First-principles data

HfO3Sr(001) surface [No. 62], 8.6 Å thick
functional: DFT (PBEsol)
valence band maximum below the vacuum level: 5.83 eV